{"compound": "orthorhombic Au5Cu6Zn", "space_group": "Immm", "method": "PBEsol", "D(E) averaged from about 0.4 eV below to about 0.4 eV above EF [states/eV per atom]": 0.297, "Hill shear modulus [GPa]": 37.17, "Hill Young's modulus EH [GPa]": 103.7, "Poisson's ratio (Hill)": 0.396, "longitudinal wave velocity of the polycrystalline aggregate [km/s]": 3.893, "S-wave velocity of the polycrystalline material [km/s]": 1.619}
{"compound": "orthorhombic V2W6Sn", "space_group": "Immm", "method": "r2SCAN", "heat of formation [eV per atom]": 0.14}